First-principles data

[DFT (r2SCAN)] Zr5Bi3As in P63/mcm, No. 193: density ρ = 9.49 g/cm^3, energy relative to competing phases = 30 meV atom⁻¹, energy of cohesion = 4.90 eV atom⁻¹, DOS at E_F = 0.69 per eV per atom